DFT results

Calculations on CoGe4Ni2Pd (Pm, no. 6) (+1.5% uniaxial strain along [100]) with PBEsol yield an average volume per atom of 14 A^3/atom.